compound  case  method  remark  result
a bilayer of ZrSSe (S-Zr-Se from the bottom) on ZrS2 midway between AbC AbC and AbC BcA stacking  sites lettered from the bottom, anions in capitals, strained to a common lattice  HSE06-D3(BJ) on r2SCAN+rVV10 geometries  not checked against measurements; sensitive to the layer spacing, which this method didn't relax  energy difference ΔE from the AbC AbC configuration 35.83 meV per unit cell
AbC CaB-derived SnSSe/ZrSe₂ bilayer with the upper SnSSe layer translated by 1/6 of the long diagonal, S-Sn-Se from the bottom  upper-case anion and lower-case cation sites, lettered from below, strained to a common lattice, AbC AbC located at 1/3  r2SCAN+rVV10  not checked against measurements  energy difference ΔE from the AbC AbC configuration 57.22 meV per unit cell; d_int (distance between the layers' facing atomic planes) 3.429 Å; potential step (top vacuum minus bottom vacuum) 353.2 mV
parallel bilayer of CdI2-type CaBr2 in AbC CaB stacking  bottom-up stacking notation, uppercase anions  rev-vdW-DF2  not checked against measurements; sensitive to the choice of valence shells  energy difference ΔE from the AbC AbC configuration 60.17 meV per unit cell; d_int (distance between the layers' facing atomic planes) 3.848 Å
bilayer of BiTeBr (Br-Bi-Te from the bottom) on BiTeBr (Te-Bi-Br from the bottom) in AbC CaB stacking  bottom-up stacking notation, uppercase anions  r2SCAN+rVV10  not checked against measurements  energy difference ΔE from the AbC AbC configuration 75.49 meV per unit cell; d_int (distance between the layers' facing atomic planes) 3.772 Å